Simulation summary

compound; case; functional; remark; result
(101) surface of α-cristobalite SiO2 with a single-silanol density of 4.9 nm⁻²; "etch step (*O)SiF3 + ClF3(g) → *OClF2 + SiF4(g) (ClF3 breaking the last Si-O back bond; once the site has reacted with 2 HF), in-plane cell area of 1.63 nm²"; r2SCAN+rVV10; "the saddle covers only a later part of the step; so low a frequency is only rough"; lower bound for the imaginary wavenumber at the transition state 30 cm⁻¹
GaAs(110) with OH singly bound to each top Ga and H singly bound to each top As; etch step *Ga + *OH + HF(g) + NH3(g) → *Ga-F + H2O(g) + NH3(g) (HF turning OH into H2O, with NH3 as the proton's relay), cell area 1.35 nm²; r2SCAN+rVV10; the surface is metastable, as it has a lower form; lower bound on the imaginary-mode wavenumber of the transition state 72 cm⁻¹
H-terminated Ge(110) (one H per surface Ge atom); etch step (*Ge)(*GeH)2GeF + HCl(g) → (*GeH)2GeClF + *GeH (HCl breaking the Ge-Ge back bond), in-plane cell area of 1.36 nm²; r2SCAN+rVV10; so low a frequency is only rough; lower bound for the imaginary wavenumber at the transition state 193 cm⁻¹
Si(100)-(2×1) with a monolayer of hydrogen (one H on every dimerized Si); reaction Si-H* + Ti(OMe)4 → Si-Ti(OMe)3* + MeOH (ligand exchange on a hydrogen-ended surface), simulation cell of area 1.18 nm²; r2SCAN+rVV10; so low a frequency is only rough; imaginary wavenumber of the transition state (lower limit) 165 cm⁻¹
(0001) surface of β-Si3N4 terminated by NH2 (6.0 nm⁻²) and NH (6.0 nm⁻²); "etch step (*N)2SiF2 + CHF3(g) → (*N)SiF3 + *N(CHF2) (CHF3 breaking the Si-N back bond; once the site has reacted with 1 HF; the site also has a dative bond to *NH2), in-plane cell area of 1.50 nm²"; r2SCAN+rVV10; so low a frequency is only rough; lower bound for the imaginary wavenumber at the transition state 188 cm⁻¹
bare monoclinic HfO2(-111); reaction AlMe2(OiPr) → AlMe(OiPr)* + Me* (dissociative adsorption), 1.31 nm² cell; r2SCAN+rVV10; so low a frequency is only rough; imaginary wavenumber of the transition state (lower limit) 173 cm⁻¹